According to r²SCAN+rVV10 with HSE06 band edges, the rhombohedral MoS<sub>2</sub>(0001)/BaMg<sub>2</sub>P<sub>2</sub>(0001) interface has a ΔE<sub>v</sub> (film relative to the substrate) of -0.515 eV and a ΔE<sub>c</sub> (film relative to the substrate) of -0.861 eV.

According to r²SCAN+rVV10 with HSE06 band edges, SrZrN2(10-14) (R-3m) on a Cs2PtCl6(110) (Fm-3m) substrate has a ΔE<sub>v</sub> (film relative to the substrate) of 1.64 eV and a ΔE<sub>c</sub> (film relative to the substrate) of -0.372 eV.

According to r²SCAN+rVV10, a K<sub>2</sub>Se<sub>3</sub>(110)/HfSe<sub>2</sub>(0001) stack has an ideal work of separation (W<sub>sep</sub>) of 0.241 J/m2, a shortest nearest-neighbor distance across the interface of 3.29 Å and an interfacial dipole of -0.807 eV.

At the r²SCAN+rVV10 level, Cmce P(010) on Fd-3m Si(110), fit 3 shows an ideal work of separation (W<sub>sep</sub>) of 0.845 J/m2, a shortest nearest-neighbor distance across the interface of 2.32 Å and an interfacial dipole of 0.419 eV.